According to r2SCAN, Sb_Si (5-fold site) in CaIn2Si2 (space group P2, #3) (substituted fraction x = 1/12) has a density of states within about 0.4 eV of the Fermi level of 0.164 states/eV per atom.
According to optB88-vdW, Cl_S (site 2 of 3) in ordered SnS1.5Te0.5 (space group P3m1, #156) (substituted fraction x = 1/12) has a density of states within about 0.4 eV of the Fermi level of 0.442 states/eV per atom.
At the r2SCAN level, neutral Vac_Ni (site 2 of 3) in CoNi3Si4 (space group Pm, #6) (32-atom simulation cell) shows a density of states within about 0.4 eV of the Fermi level of 0.270 states/eV per atom.
According to PBE, TlInBi2 (space group Pmma, #51) has a density of states within about 0.4 eV of the Fermi level of 0.470 states/eV per atom.
According to r2SCAN, Nb3W3C5 (space group Cm) has a density of states within about 0.4 eV of the Fermi level of 0.387 states/eV per atom.
According to PBEsol, Y3ThP8 (space group Pm, #6) has a density of states within about 0.4 eV of the Fermi level of 0.469 states/eV per atom.
At the PBE level, N substituting for O in IrO2 (space group P42/mnm) (1 in 16) shows a density of states within about 0.4 eV of the Fermi level of 0.464 states/eV per atom.
According to r2SCAN, neutral Ni_Si (next to 1 Co and 3 Ni) in Co2NiSi6 (space group P-3m1, #164) (36-atom simulation cell) has a density of states within about 0.4 eV of the Fermi level of 0.341 states/eV per atom.
According to LAK, Bi_Sn in ordered Si0.5Ge0.25Sn0.25 (space group R3m, #160) (substituted fraction x = 1/7) (remark: doubtful) has a density of states within about 0.4 eV of the Fermi level of 0.167 states/eV per atom.
At the PBE level, ordered Mg0.75Zn0.25Se0.5S0.5 (space group P4/mmm, #123) (remark: doubtful) shows a density of states within about 0.4 eV of the Fermi level of 0.043 states/eV per atom.
At the MS2 level, the (10-10) facet of hcp aluminum (space group P6_3/mmc, #194) (7.4 Å slab) shows a density of states within about 0.4 eV of the Fermi level of 0.459 states/eV per atom.
According to LDA, La5Sn3 (space group P6_3/mcm, #193) has a density of states within about 0.4 eV of the Fermi level of 1.102 states/eV per atom.
At the PBEsol level, neutral Vac_N (site 1 of 4) in Hf3Nb5N8 (space group Pmm2, #25) (32-atom simulation cell) shows a density of states within about 0.4 eV of the Fermi level of 0.336 states/eV per atom.
At the r2SCAN level, Nb_V in A15 trivanadium silicide (space group Pm-3n, #223) (substituted fraction x = 1/24) shows a density of states within about 0.4 eV of the Fermi level of 1.138 states/eV per atom.
At the r2SCAN level, Ba2PdO3 (space group Immm) shows a density of states within about 0.4 eV of the Fermi level of 0.095 states/eV per atom.
At the r2SCAN level, O substituting for N (5-fold site) in Ta4N5 (space group I4/m) (1 in 20) shows a density of states within about 0.4 eV of the Fermi level of 0.191 states/eV per atom.
According to LDA, neutral Vac_Zr in Zr2MoRh3 (space group R-3m, #166) (24-atom simulation cell) (remark: doubtful: the average over energy may be far from the value at the Fermi level itself, and can even change the other way) has a density of states within about 0.4 eV of the Fermi level of 0.876 states/eV per atom.
According to PBE+D3(BJ), neutral Vac_Ge (site 6 of 6) in Ge3C (space group P3m1, #156) (32-atom simulation cell) (remark: doubtful: a label or description may not fit the structure that was computed) has a density of states within about 0.4 eV of the Fermi level of 0.176 states/eV per atom.
According to LAK, Zn_Si (next to 2 Ge and 6 Ni) in ordered NiSi0.75Ge0.25 (space group Pm, #6) (dopant: Zn, 8.33%) has a density of states within about 0.4 eV of the Fermi level of 0.257 states/eV per atom.
At the LAK level, WRu2IrO8 (space group Cmmm, #65) shows a density of states within about 0.4 eV of the Fermi level of 0.495 states/eV per atom.
At the r2SCAN level, neutral Vac_Mo (next to 6 N) in NbMo2CN2 (space group P3m1, #156) (24-atom simulation cell) shows a density of states within about 0.4 eV of the Fermi level of 0.325 states/eV per atom.
According to PBE+D3(BJ), WNbS2Se2 (space group P-6m2, #187) (remark: doubtful) has a density of states within about 0.4 eV of the Fermi level of 0.391 states/eV per atom.
According to PBE, neutral Co_Si (10-fold site) in CoAgSi4 (space group R-3m, #166) (24-atom simulation cell) has a density of states within about 0.4 eV of the Fermi level of 0.428 states/eV per atom.
According to rev-vdW-DF2, neutral Nb_i in NbSeTe (space group P3m1, #156) (36-atom simulation cell) has a density of states within about 0.4 eV of the Fermi level of 0.564 states/eV per atom.